When Na2LiMgH5 (Cmc2_1, No. 36) is calculated with r2SCAN meta-GGA, the nearest neighbours (Mg–H) is 1.86 Å, the nearest neighbours (Li–H) is 2.01 Å and the nearest neighbours (Na–H) is 2.19 Å.

When ErMn6Ge6 (P6/mmm, No. 191) is calculated with r2SCAN meta-GGA, the field gradient Vzz (Mn) is -4.33 ×10²¹ V/m², the field gradient's asymmetry (Mn) is 0.72, the quadrupole coupling size (Mn) is 34.6 MHz and the highest NQR line (Mn) is 9.59 MHz.

We ran r2SCAN meta-GGA on ScMo2 (Fd-3m) and found that its reflectance (450 nm) is 61 %, its reflectance (550 nm) is 68 %, its reflectance (633 nm) is 66 % and its reflectance (650 nm) is 66 %.

When Tl2USnSe4 (P2/m, No. 10) is calculated with r2SCAN+rVV10, the electron density of states mass is 1.7 m_e, the effective density of conduction states at 300 K is 5.8e+19 per cm³, the distance to the next conduction band of its spin is 0.14 eV, the distance to the conduction bottom of the other spin is 0.52 eV, the hole mass is 0.50 m_e and the hole density of states mass is 0.41 m_e.

We ran r2SCAN meta-GGA on La7Ni2Ag (P4/mbm, No. 127) and found that its electrons per atom (filled shells, Ag 4d) is 9.7 and its band centre from the Fermi level (filled shells, Ag 4d) is -4.95 eV.

When Sr2MnPdO6 (R-3, No. 148) is calculated with r2SCAN+U, the mean Bader charge (Sr) is 1.62 e, the mean Bader charge (Mn) is 1.99 e, the mean Bader charge (Pd) is 1.50 e and the mean Bader charge (O) is -1.12 e.

When Mg(CH2N5)2·4H2O (P-1, No. 2) is calculated with r2SCAN+rVV10, the calculated band gap is 4.26 eV.

We ran r2SCAN meta-GGA on Ba4Ga6O12S (I-43m, No. 217) and found that its energy above hull is 40 meV/atom, its cohesive energy is 5.12 eV/atom and its density is 4.30 g/cm³.

We ran r2SCAN+U on Na2YMnO4 (C2/c, No. 15) and found that its net moment is 0.00 μB per atom.

When Ti2MoPd (Fm-3m, No. 225) is calculated with r2SCAN meta-GGA, the plasma frequency is 3.52 eV, the rms Fermi velocity is 4.10 ×10⁵ m/s and the resistivity times mean free path is 17.1 ×10⁻¹⁶ Ω m².

When Ba3Au2Sn2 (C2/m, No. 12) is calculated with r2SCAN meta-GGA, the elastic constant (C46) is 2.7 GPa.

When Hf2Se3S (P-3m1, No. 164) is calculated with r2SCAN+rVV10, the shear modulus is 25.0 GPa, the Young's modulus is 60.8 GPa, the Poisson ratio is 0.21, the density is 7.05 g/cm³, the hydrostatic bulk modulus is 28.2 GPa and the universal anisotropy index is 4.4.